Calculated properties

formula & symmetry & theory & result \\
\hline
Ba$_2$CaTi$_3$O$_9$ & #164 & DFT-PBEsol & shear modulus (VRH average) 110.6 GPa; modulus of elasticity (Hill average) 276.1 GPa; second-order elastic constant C$_{11}$ 339.3 GPa; second-order elastic constant C$_{12}$ 107.7 GPa; second-order elastic constant C$_{13}$ 104.6 GPa \\
TaNbN$_2$ & #38 & MACE-MPA-0 (machine-learned potential) & shear modulus (VRH average) 176.7 GPa; modulus of elasticity (Hill average) 452.2 GPa; VRH Poisson's ratio 0.280; longitudinal sound speed in the polycrystalline material 7.074 km s⁻¹; speed of sound (shear waves, polycrystal) 3.910 km s⁻¹; θ$_D$^el 586.0 K \\
ZrTi$_5$N$_6$ & #12 & PET-OMat-S (machine-learned potential) & shear modulus (VRH average) 145.9 GPa; modulus of elasticity (Hill average) 368.6 GPa; VRH Poisson's ratio 0.263; longitudinal sound speed in the polycrystalline material 8.922 km s⁻¹; speed of sound (shear waves, polycrystal) 5.059 km s⁻¹; θ$_D$^el 775.7 K \\
FePdNi$_2$ & #123 & EAM (force field) & shear modulus (VRH average) 52.35 GPa; modulus of elasticity (Hill average) 140.3 GPa; second-order elastic constant C$_{11}$ 182.4 GPa; second-order elastic constant C$_{12}$ 132.4 GPa; second-order elastic constant C$_{13}$ 127.2 GPa; second-order elastic constant C$_{33}$ 179.0 GPa \\